First-principles data

| Compound | System | Theory | Remark | Mean bond length ⟨r⟩ of the stretching bonds [Å] |
|---|---|---|---|---|
| H/Si(001)-(2×1) (fully covered apart from the reacting sites) | band of the Ge-H stretch of GeH bonded to Ge and two Si (2 modes per cell) at the reacting site after the step Cl* + H* → HCl(g) (with one atom from each of two neighbouring top atoms that aren't dimerised (GeH-Cl and GeH-H); each site atom also has an outer H), 2.4 nm² cell | rev-vdW-DF2 | the product may have lower forms | 1.553 |
| (101)-oriented alpha-cristobalite SiO2 with 4.9 Q3 Si-OH surface sites per nm² | band of the symmetric Mo-Cl stretch of Cl bonded to Mo (one mode per cell) at the reacting site before the step O-MoCl4* + NH3 → O-MoCl3(NH2)* + HCl (earlier: MoCl5 binds at O-H and loses Cl as HCl), 1.6 nm² cell | DFT (PBEsol) | - | 2.241 |